Calculated properties

Compound & System & Method & Remark & Result \\
\hline
Sr and Ti co-doped wurtzite AlN (25% and 25% of cation sites, respectively) & unstressed single-domain crystal, disorder represented by a single Al24Sr12Ti12N48 quasirandom cell & r2SCAN+rVV10 & not checked against measurements & second-order elastic constant C11 223 GPa; second-order elastic constant C12 122 GPa; second-order elastic constant C13 99 GPa; second-order elastic constant C33 196 GPa; second-order elastic constant C44 69 GPa \\
polar orthorhombic HfO2 (space group 29) with cation-site La at 6.25% and compensating O vacancies on 1.56% of the O sublattice & (001) thin film under +1% epitaxial strain, equal biaxial, one Hf30La2O63 SQS supercell, single-domain, Cartesian 1 along the longest lattice vector of the polar cell, 3 along +P with fluorite as the zero of polarization & PBEsol & not checked against measurements & second-order elastic constant C11 302 GPa; second-order elastic constant C22 352 GPa; second-order elastic constant C33 346 GPa; second-order elastic constant C23 115 GPa; second-order elastic constant C13 93 GPa; second-order elastic constant C12 111 GPa \\